Simulation summary

*MoO(NH)(OH)Cl → *MoO(OH)Cl + *NH on β-Mo2N(001) (Mo/N-terminated) by harmonic transition-state theory on rev-vdW-DF2 (remark: this method missed its lab check on barriers) -> log10 k_f(200 °C) in s⁻¹ -2.1, log10 k_f(300 °C) in s⁻¹ 0.5, log10 k_f(400 °C) in s⁻¹ 2.4, 300 °C reverse rate constant per site at unit coverages, log10(k/s⁻¹) 2.0
CCHCHCHC(C)O* → CCHCHCC(C)O* + H* on Ir(211) by harmonic transition-state theory on RPBE//rev-vdW-DF2 -> log10 k_f(200 °C) in s⁻¹ 7.1, log10 k_f(300 °C) in s⁻¹ 8.2, log10 k_f(400 °C) in s⁻¹ 9.0, 300 °C reverse rate constant per site at unit coverages, log10(k/s⁻¹) 4.7
reaction Rh(Me-amd)(CO)* → Rh(CO)* + Me-amd* on Rh(111), Me-amd: N,N'-dimethylacetamidinate by harmonic transition-state theory on rev-vdW-DF2 (remark: this method missed its lab check on barriers) -> log10 k_f(200 °C) in s⁻¹ 7.1, log10 k_f(300 °C) in s⁻¹ 8.2, log10 k_f(400 °C) in s⁻¹ 8.9, 300 °C reverse rate constant per site at unit coverages, log10(k/s⁻¹) 11.7
reaction Al(CH3CH(CH2)CH3)2(iPr-amd)* → Al(CH3CH(CH2)CH3)2* + iPr-amd* on Al-terminated θ-CuAl2(001), iPr-amd: N,N'-diisopropylacetamidinate by harmonic transition-state theory on RPBE//rev-vdW-DF2 (remark: the reactant is unbound in this method, so this means little) -> log10 k_f(200 °C) in s⁻¹ -0.8, log10 k_f(300 °C) in s⁻¹ 1.2, log10 k_f(400 °C) in s⁻¹ 2.6
surface dissociation step Al(CH3)F* + * → Al(CH3)* + F* on Al/Ir-terminated IrAl(110) by harmonic transition-state theory on RPBE//rev-vdW-DF2 -> log10 k_f(200 °C) in s⁻¹ 4.7, log10 k_f(300 °C) in s⁻¹ 6.2, log10 k_f(400 °C) in s⁻¹ 7.3, 300 °C reverse rate constant per site at unit coverages, log10(k/s⁻¹) 11.4
the reaction Al(N(CH3)2)* + H* → Al* + HN(CH3)2* on Al-terminated RuAl(100) by harmonic transition-state theory on rev-vdW-DF2 (remark: this method missed its lab check on barriers) -> log10 of the forward rate coefficient in s⁻¹ per surface site at 200 °C, for unit coverages of the reactants -4.0, log10 of the forward rate coefficient in s⁻¹ per surface site at 300 °C, for unit coverages of the reactants -0.8, log10 of the forward rate coefficient in s⁻¹ per surface site at 400 °C, for unit coverages of the reactants 1.4, 300 °C reverse rate constant per site at unit coverages, log10(k/s⁻¹) 4.9
surface reaction Ru(acac)3(ads) → Ru(acac)2(ads) + acac(ads) on Ru(0001) at an initial H coverage of 5.0 nm⁻², 1.59 nm² cell, acac: acetylacetonate by harmonic transition-state theory on RPBE//rev-vdW-DF2 (remark: the search may have missed a lower arrangement of the layer; DFT didn't follow the whole path; may be too fast, as any rise to the separated fragments isn't counted; the reactant is unbound in this method, so this means little) -> log10 k_f(200 °C) in s⁻¹ 9.7, log10 k_f(300 °C) in s⁻¹ 10.1, log10 k_f(400 °C) in s⁻¹ 10.5
the reaction MoO2Cl2* → MoOCl2* + O* on Mo(111) by harmonic transition-state theory on optB88-vdW//rev-vdW-DF2 (remark: the same calculation in rev-vdW-DF2 missed its lab check on barriers; it probably has a faster way to split) -> log10 k_f(200 °C) in s⁻¹ 7.9, log10 k_f(300 °C) in s⁻¹ 8.8, log10 k_f(400 °C) in s⁻¹ 9.5, 300 °C reverse rate constant per site at unit coverages, log10(k/s⁻¹) 6.7, log10 of the reactive uptake coefficient per gas-surface collision at T = 300 °C 0.0
cleavage of cyclo[C(CH2CH3)(SiI3)CHCHCHCH]* into (EtCp)* and SiI3* on the Si-terminated (011) facet of IrSi (cell edges b < a < c) by harmonic transition-state theory on rev-vdW-DF2 (remark: this method missed its lab check on barriers) -> log10 k_f(200 °C) in s⁻¹ 3.3, log10 k_f(300 °C) in s⁻¹ 5.3, log10 k_f(400 °C) in s⁻¹ 6.7, 300 °C reverse rate constant per site at unit coverages, log10(k/s⁻¹) -8.9, log10 of the reactive uptake coefficient per gas-surface collision at T = 300 °C 0.0
Al(C2H5)2* dissociation into Al(C2H5)* and C2H5* on the Al/Sc-terminated Al3Sc(111) surface by harmonic transition-state theory on rev-vdW-DF2 (remark: this method missed its lab check on barriers) -> log10 k_f(200 °C) in s⁻¹ 3.9, log10 k_f(300 °C) in s⁻¹ 5.3, log10 k_f(400 °C) in s⁻¹ 6.3, 300 °C reverse rate constant per site at unit coverages, log10(k/s⁻¹) 5.9
elementary step Al(CH3)2ClF* + * → Al(CH3)2F* + Cl* on Al3Ta(110) with Al termination by harmonic transition-state theory on RPBE//rev-vdW-DF2 -> log10 k_f(200 °C) in s⁻¹ 5.1, log10 k_f(300 °C) in s⁻¹ 6.5, log10 k_f(400 °C) in s⁻¹ 7.4, 300 °C reverse rate constant per site at unit coverages, log10(k/s⁻¹) 9.6
the reaction cyclo[CH(SiI)CHCHCHCH]* → (Cp)* + SiI* on Si-terminated CoSi2(111) by harmonic transition-state theory on rev-vdW-DF2 (remark: this method missed its lab check on barriers) -> log10 k_f(200 °C) in s⁻¹ 8.3, log10 k_f(300 °C) in s⁻¹ 9.4, log10 k_f(400 °C) in s⁻¹ 10.1, 300 °C reverse rate constant per site at unit coverages, log10(k/s⁻¹) 8.2
elementary step HN(CH3)2* + * → N(CH3)2* + H* on tetragonal MoSi2(112) with Si termination by harmonic transition-state theory on r²SCAN+rVV10//rev-vdW-DF2 (remark: the same calculation in rev-vdW-DF2 missed its lab check on barriers) -> log10 k_f(200 °C) in s⁻¹ 3.4, log10 k_f(300 °C) in s⁻¹ 5.1, log10 k_f(400 °C) in s⁻¹ 6.3, 300 °C reverse rate constant per site at unit coverages, log10(k/s⁻¹) -0.1, log10 of the reactive uptake coefficient per gas-surface collision at T = 300 °C 0.0
the reaction Ta(NH2)Br5* → Ta(NH2)Br4* + Br* on N-terminated ε-TaN(10-11) by harmonic transition-state theory on optB88-vdW//rev-vdW-DF2 (remark: the same calculation in rev-vdW-DF2 missed its lab check on barriers; no saddle, as the path falls straight to the products; a reactant or product has no intact minimum; further bonds break past the saddle) -> log10 k_f(200 °C) in s⁻¹ 12.0, log10 k_f(300 °C) in s⁻¹ 12.1, log10 k_f(400 °C) in s⁻¹ 12.1
surface dissociation step PF3* + * → PF2* + F* on Ni/Si-terminated NiSi(111) by harmonic transition-state theory on RPBE//rev-vdW-DF2 -> log10 k_f(200 °C) in s⁻¹ 4.9, log10 k_f(300 °C) in s⁻¹ 6.3, log10 k_f(400 °C) in s⁻¹ 7.2, 300 °C reverse rate constant per site at unit coverages, log10(k/s⁻¹) -3.6, log10 of the reactive uptake coefficient per gas-surface collision at T = 300 °C -8.3
reaction Ni(CH2CHCH2)(Cp)* + H* → Ni(Cp)* + CH3CHCH2* on Si-terminated NiSi2(111) by harmonic transition-state theory on rev-vdW-DF2 (remark: this method missed its lab check on barriers; only an estimate, as no saddle converged) -> log10 of the forward rate coefficient in s⁻¹ per surface site at 200 °C, for unit coverages of the reactants -1.2, log10 of the forward rate coefficient in s⁻¹ per surface site at 300 °C, for unit coverages of the reactants 1.4, log10 of the forward rate coefficient in s⁻¹ per surface site at 400 °C, for unit coverages of the reactants 3.2, 300 °C reverse rate constant per site at unit coverages, log10(k/s⁻¹) -9.9
reaction I2* → 2 I* on Al-terminated γ-TiAl(110) by harmonic transition-state theory on RPBE//rev-vdW-DF2 (remark: the saddle is mainly another motion than the bond's breaking) -> log10 k_f(200 °C) in s⁻¹ 10.5, log10 k_f(300 °C) in s⁻¹ 10.8, log10 k_f(400 °C) in s⁻¹ 11.0, 300 °C reverse rate constant per site at unit coverages, log10(k/s⁻¹) -2.2, log10 of the reactive uptake coefficient per gas-surface collision at T = 300 °C 0.0
the reaction W((CH3)3CN)2(N(CH3)2)2* + O* → W((CH3)3CN)2(CH3NCH2)(N(CH3)2)* + OH* on W(110) by harmonic transition-state theory on RPBE//rev-vdW-DF2 -> log10 of the forward rate coefficient in s⁻¹ per surface site at 200 °C, for unit coverages of the reactants -7.3, log10 of the forward rate coefficient in s⁻¹ per surface site at 300 °C, for unit coverages of the reactants -3.8, log10 of the forward rate coefficient in s⁻¹ per surface site at 400 °C, for unit coverages of the reactants -1.3, 300 °C reverse rate constant per site at unit coverages, log10(k/s⁻¹) -2.3
the reaction N2* → 2 N* on Ru/Si-terminated CsCl-type RuSi(110) by harmonic transition-state theory on r²SCAN+rVV10//rev-vdW-DF2 (remark: the same calculation in rev-vdW-DF2 missed its lab check on barriers; a much lower path may exist) -> log10 k_f(200 °C) in s⁻¹ -16.3, log10 k_f(300 °C) in s⁻¹ -11.4, log10 k_f(400 °C) in s⁻¹ -8.0, 300 °C reverse rate constant per site at unit coverages, log10(k/s⁻¹) -7.7, log10 of the reactive uptake coefficient per gas-surface collision at T = 300 °C -22.0
protonation of adsorbed acac by CH3CH2OH* to form Hacac* and CH3CH2O* on Ni(111), Hacac: acetylacetone (enol), acac: acetylacetonate by harmonic transition-state theory on optB88-vdW//rev-vdW-DF2 (remark: the same calculation in rev-vdW-DF2 missed its lab check on barriers; a lower minimum lies just before the saddle) -> log10 of the forward rate coefficient in s⁻¹ per surface site at 200 °C, for unit coverages of the reactants 11.8, log10 of the forward rate coefficient in s⁻¹ per surface site at 300 °C, for unit coverages of the reactants 11.8, log10 of the forward rate coefficient in s⁻¹ per surface site at 400 °C, for unit coverages of the reactants 11.9
elementary step N2_ads → 2 N_ads at the Al-terminated Al3Ti(110) surface by harmonic transition-state theory on optB88-vdW//rev-vdW-DF2 (remark: the same calculation in rev-vdW-DF2 missed its lab check on barriers) -> log10 k_f(200 °C) in s⁻¹ 10.9, log10 k_f(300 °C) in s⁻¹ 11.3, log10 k_f(400 °C) in s⁻¹ 11.6, 300 °C reverse rate constant per site at unit coverages, log10(k/s⁻¹) -7.3, log10 of the reactive uptake coefficient per gas-surface collision at T = 300 °C 0.0
reaction vtms* → Si(CH3)3* + CH2CH* on Cu(111), vtms: vinyltrimethylsilane, SiC5H12 by harmonic transition-state theory on rev-vdW-DF2 (remark: this method missed its lab check on barriers) -> log10 k_f(200 °C) in s⁻¹ 2.6, log10 k_f(300 °C) in s⁻¹ 4.2, log10 k_f(400 °C) in s⁻¹ 5.4, 300 °C reverse rate constant per site at unit coverages, log10(k/s⁻¹) 7.7, log10 of the reactive uptake coefficient per gas-surface collision at T = 300 °C -8.2
reaction NiCl2* + SiH3* → NiCl* + SiH3Cl* on Ni-terminated δ-Ni2Si(100) (axes b < a < c) by harmonic transition-state theory on optB88-vdW//rev-vdW-DF2 (remark: the same calculation in rev-vdW-DF2 missed its lab check on barriers; further bonds break past the saddle) -> log10 of the forward rate coefficient in s⁻¹ per surface site at 200 °C, for unit coverages of the reactants 3.2, log10 of the forward rate coefficient in s⁻¹ per surface site at 300 °C, for unit coverages of the reactants 5.0, log10 of the forward rate coefficient in s⁻¹ per surface site at 400 °C, for unit coverages of the reactants 6.2, 300 °C reverse rate constant per site at unit coverages, log10(k/s⁻¹) 7.7